When the reaction Ru(dmbd)(CO)3(g) + 6 HCOOH(g) → Ru(s) + 15 CO(g) + 11 H2(g) (dmbd: 2,3-dimethylbutadiene) is calculated with ωB97M-V with measured sublimation enthalpies (remark: this method missed its lab check), the ΔHr at 298 K is 11.33 eV. We ran optB88-vdW//r²SCAN+rVV10 on the reaction HBpin → B(pin)* + H* (HBpin = pinacolborane) on amorphous Al₂O₃ surface bearing 7.2 OH groups per nm² (1.11 nm² supercell) (remark: r2SCAN+rVV10 missed its lab check on barriers; includes a surface proton's move; one patch of a glass that a learned potential made; the slab has a lower form) and found that its activation barrier from the adsorbed state is 0.72 eV. We ran r²SCAN+rVV10 on butanethiol adsorbed on β-Si3N4(0001) with 6.0 OH and 6.0 NH per nm² (1.50 nm² cell) (remark: the slab has a lower form) and found that its Δμ per cell on adsorption (positive for positive end outward) is 0.20 e Å, its ΔE_ZPE of adsorption is 0.03 eV and its entropy change upon adsorption within the harmonic approximation, T = 250 °C, p = 1 bar is -170 J/(mol K). When the reaction GeH₂(NH₃)(g) → GeH₂(g) + NH₃(g) is calculated with PBE0-D3(BJ)//ωB97X-D3(BJ) (remark: not checked against measurements), the bond cleavage energy at 0 K is 0.98 eV. When the gas-phase DEA reaction Sn(O)H + e⁻ → SnH + O⁻ is calculated with r²SCAN-D4//ωB97X-D3(BJ) (remark: not checked against measurements), the Eth (thermochemical, 0 K) is 2.35 eV. We ran B2GP-PLYP-D3(BJ)//ωB97X-D3(BJ) on gaseous GeO(OH)2 (name: dihydroxooxogermanium) (remark: not checked against measurements) and found that its IE_v is 10.75 eV, its AIE is 10.30 eV, its E(neutral) − E(anion) with both at the neutral equilibrium geometry is 0.33 eV, its adiabatic electron affinity is 1.39 eV and its vertical detachment energy of the anion is 2.67 eV. When Ni2SnP (Pnma) (r2SCAN structure, axes b < c < a) is calculated with PBEsol + Boltzmann transport with a constant mean free path (remark: not checked against measurements), the orbital MR (B ⊥ I, Bλ = 100 T nm, three-axis average) is 3.3 %, the orbital MR (B ⊥ I, Bλ = 1000 T nm, three-axis average) is 49 %, the longitudinal orbital MR (three-axis average, field × mean free path = 100 T nm) is 1.7 % and the longitudinal orbital MR (three-axis average, field × mean free path = 1000 T nm) is 18 %. We ran ωB97M(2) with measured sublimation enthalpies on the reaction MoH2(EtCp)2(g) + 28 N2O(g) → Mo(s) + 14 CO2(g) + 10 H2(g) + 28 N2(g) (remark: the same calculation in ωB97M-V missed its lab check) and found that its ΔHr at 298 K is -82.08 eV.